Simulation summary

[DFT-r2SCAN] TaHf2N4 [Fd-3m]: absorption cross section per unit volume of a small sphere in water from 400 to 700 nm = 7.4 μm²/μm³, absorption cross section per unit volume of a small sphere in water from 700 to 1350 nm = 25 μm²/μm³
[DFT-r2SCAN] Nb12P7 [P-6]: absorption cross section per unit volume of a small sphere in water from 400 to 700 nm = 11 μm²/μm³, absorption cross section per unit volume of a small sphere in water from 700 to 1350 nm = 3.3 μm²/μm³